TiMoN(110) surface (#109), 7.4 Å film
functional: DFT (PBEsol)
work function φ: 3.56 eV